DFT results

triclinic VNbS6 (space group #2) by rev-vdW-DF2 → alloy formation enthalpy from the P-1 parent compounds NbS3 and VS3 -1.060 meV/atom